First-principles data

reaction Ru(hfac)2(CO)2* → Ru(hfac)2(CO)* + CO* on Ru(0001) precovered with 12.6 Si per nm², 1.59 nm² cell, hfac: hexafluoroacetylacetonate; RPBE//rev-vdW-DF2 (remark: the layer has a lower arrangement that the search missed; the surface itself rearranges; the search may have missed a lower arrangement of the layer); transition-state energy relative to the gas-phase reactant: 2.29 eV
dissociation of adsorbed Si2H6 into SiH3SiH2* and H* on Si-terminated TaSi2(10-12) bearing 7.9 CH3 per nm², 1.53 nm² cell; optB88-vdW//rev-vdW-DF2 (remark: the same calculation in rev-vdW-DF2 missed its lab check on clean surfaces' barriers; the layer has a lower arrangement that the search missed; the layer rearranges into a higher form than its reference, and a lower one may exist; the barrier may be too low, as DFT didn't follow the whole path; any barrier to entering the layer is left out); transition-state energy relative to the gas-phase reactant: 0.09 eV
scission of surface-bound Ir(CH2CHCH2)(CO)3 into surface-bound Ir(CO)3 and CH2CHCH2 on Ir(211) predosed with H to 5.5 atoms/nm², 1.82 nm² cell; RPBE//rev-vdW-DF2 (remark: the barrier may be far too high, as the path may not begin at the reactant's lowest pose); transition-state energy relative to the gas-phase reactant: -0.25 eV; transition-state energy relative to that on the clean surface, both referenced to the gas phase: 1.20 eV
dissociation of adsorbed SiH3Cl into SiH3* and Cl* on Si-terminated NbSi2(10-12) bearing 3.9 N(CH3)2 per nm², 1.53 nm² cell; RPBE//rev-vdW-DF2 (remark: the layer rearranges into a higher form than its reference, and a lower one may exist; any barrier to entering the layer is left out; only an estimate, as no saddle converged); transition-state energy relative to the gas-phase reactant: 1.25 eV
the reaction WCl6* → WCl5* + Cl* on Si-terminated tetragonal WSi2(112) precovered with 6.4 Cl per nm², 1.24 nm² cell; RPBE//rev-vdW-DF2 (remark: the layer has a lower arrangement that the search missed; the barrier may be too high, as the path starts above the reactants' lowest state; the surface itself rearranges; the layer rearranges into a higher form than its reference, and a lower one may exist; may include a further rebuilding of the surface; any barrier to entering the layer is left out); transition-state energy relative to the gas-phase reactant: 1.39 eV
the reaction SiH2I2* → SiHI2* + H* on Si-terminated CoSi2(111) precovered with 1.8 PF3 per nm², 1.12 nm² cell; RPBE//rev-vdW-DF2 (remark: any barrier to entering the layer is left out); transition-state energy relative to the gas-phase reactant: 0.88 eV
splitting of surface-bound CH3OH into surface-bound CH2OH and H on the rhodium (211) surface already carrying 1.7 cyclopentadienyl ligands per square nanometer, 1.78 nm² cell; r2SCAN+rVV10//rev-vdW-DF2 (remark: the same calculation in rev-vdW-DF2 missed its lab check on clean surfaces' barriers; the search may have missed a lower arrangement of the layer; any barrier to entering the layer is left out; the slab's lower magnetic state isn't used); transition-state energy relative to the gas-phase reactant: -0.39 eV
the reaction MoOCl4* → MoOCl3* + Cl* on Mo(321) precovered with 5.4 Si per nm², 1.11 nm² cell; RPBE//rev-vdW-DF2 (remark: further bonds break past the saddle); transition-state energy relative to the gas-phase reactant: -2.01 eV; transition-state energy relative to that on the clean surface, both referenced to the gas phase: 2.59 eV
elementary step Si2H6* → SiH3SiH2* + H* on RuSi(110) (CsCl structure, Ru/Si termination) precovered with 13.4 O nm⁻², 0.97 nm² cell; rev-vdW-DF2 (remark: this method missed its lab check on clean surfaces' barriers; the layer has a lower arrangement that the search missed; the saddle has no imaginary mode on a rigid slab; the surface itself rearranges; may include a further rebuilding of the surface; any barrier to entering the layer is left out; DFT didn't follow the whole path); transition-state energy relative to the gas-phase reactant: -0.09 eV
reaction Sc(Me-amd)Cp2* → Sc(Me-amd)(Cp)* + (Cp)* on Al/Sc-terminated Al3Sc(111) precovered with 2.0 (Cp) per nm², 2.03 nm² cell, Me-amd: N,N'-dimethylacetamidinate; r2SCAN+rVV10//rev-vdW-DF2 (remark: the same calculation in rev-vdW-DF2 missed its lab check on clean surfaces' barriers; the path may rise further; any barrier to entering the layer is left out; only an estimate, as no saddle converged); transition-state energy relative to the gas-phase reactant: -0.29 eV
TiSi2(111) surface reaction Si2H6* → SiH3SiH2* + H* (C54 structure, Si-terminated slab, 15.4 at./nm² of preadsorbed F), 1.36 nm² cell; RPBE//rev-vdW-DF2 (remark: the layer has a lower arrangement that the search missed; the surface itself rearranges; counts from the reactant's rearranged layer; the top may be too high, as its layer is in a higher form than the reactant's; may include a further rebuilding of the surface); transition-state energy relative to the gas-phase reactant: 2.44 eV
dissociation of adsorbed SiH2I2 into adsorbed SiH2I and I on F-covered, Si-terminated tetragonal MoSi2(112) (14.5 F nm⁻²), 1.24 nm² cell; r2SCAN+rVV10//rev-vdW-DF2 (remark: the same calculation in rev-vdW-DF2 missed its lab check on clean surfaces' barriers; the layer has a lower arrangement that the search missed; the surface itself rearranges; the layer rearranges into a higher form than its reference, and a lower one may exist; may include a further rebuilding of the surface; only an estimate, as no saddle converged); transition-state energy relative to the gas-phase reactant: 4.72 eV; transition-state energy relative to that on the clean surface, both referenced to the gas phase: 5.15 eV
reaction Co(iPr-amd)2* → Co(iPr-amd)* + iPr-amd* on Co/Si-terminated CoSi(100) precovered with 10.2 H per nm², 1.56 nm² cell, iPr-amd: N,N'-diisopropylacetamidinate; RPBE//rev-vdW-DF2 (remark: only an estimate, as no saddle converged; may be bound too weakly, as this method favours another spin; the top lies below the separated reactants or products); transition-state energy relative to the gas-phase reactant: 1.50 eV
decomposition of Al(C2H5)3* to Al(C2H5)2* + C2H5* on F-covered Al/Ir-terminated IrAl(110) at 9.8 F/nm², 1.02 nm² cell; optB88-vdW//rev-vdW-DF2 (remark: the same calculation in rev-vdW-DF2 missed its lab check on clean surfaces' barriers; the layer has a lower arrangement that the search missed; the saddle has no imaginary mode on a rigid slab; the surface itself rearranges; the search may have missed a lower arrangement of the layer; may include a further rebuilding of the surface; any barrier to entering the layer is left out); transition-state energy relative to the gas-phase reactant: -2.23 eV
dissociation of adsorbed cyclo[C(CH3)CH2CH2CH2CH] into adsorbed cyclo[C(CH3)CH2CH2CHCH] and adsorbed H on the Si-terminated (210) surface of HfSi (cell axes ordered b < c < a); RPBE//rev-vdW-DF2; transition-state energy relative to the gas-phase reactant: 1.18 eV
reaction NiCp(NO)* → Ni(cyclo[CCHCHCHCH])(NO)* + H* on Al/Ni-terminated NiAl(110) precovered with 3.0 (Cp) per nm², 1.64 nm² cell; rev-vdW-DF2 (remark: this method missed its lab check on clean surfaces' barriers; any barrier to entering the layer is left out); transition-state energy relative to the gas-phase reactant: 0.25 eV